First-principles data

r2SCAN meta-GGA gives Zr on Ga's site in ZnInGaO4 (R3m) (ordered model, charge +1) an on-site force constant of Zr along the softest direction of 23.8 eV/Å², a Zr self-force constant in the principal direction of intermediate stiffness of 31.2 eV/Å² and an on-site force constant of Zr along the stiffest direction of 31.2 eV/Å².